Compound; Case; Functional; Remark; Minimum principal static relative permittivity; Middle eigenvalue of the static dielectric tensor; Largest eigenvalue of the static dielectric tensor
BaTiO3-based perovskite alloy with 1 Nd on the Ba sublattice and 1 Al on the Ti sublattice per 8 formula units; one quasi-random cell, stress-free, space group R3m, pseudocubic axes a ≤ b ≤ c, single domain at 0 K and fixed strain; r²SCAN+rVV10 with PBEsol's Born charges and ε∞; "this method missed its lab check; the cell is polar, so this may be a frozen ferroelectric's response"; 50.9; 107; 107
perovskite CaTiO3 with 1 Mg for Ti and 1 W for Ti in 8 formula units; lowest arrangement found, stress-free, space group P1, pseudocubic axes a ≤ b ≤ c, single domain at 0 K and fixed strain; r²SCAN+rVV10 with PBEsol's Born charges and ε∞; "this method missed its lab check; functionals disagree over twofold along one direction; the cell is polar, so this may be a frozen ferroelectric's response; r2SCAN+rVV10 overestimates undoped CaTiO3's permittivity"; 109; 139; 253